Crystal & Symmetry & Method & Result \\
\hline
Li3W(PO4)2 & C2/m & HSE06 hybrid DFT & calculated band gap 3.64 eV \\
MgAl2Ge2 & P-3m1 & r2SCAN meta-GGA & elastic constant (C11) 145 GPa; elastic constant (C12) 50.9 GPa; elastic constant (C13) 27.5 GPa; elastic constant (C33) 111 GPa; elastic constant (C44) 27.1 GPa; elastic constant (C14) 0.1 GPa \\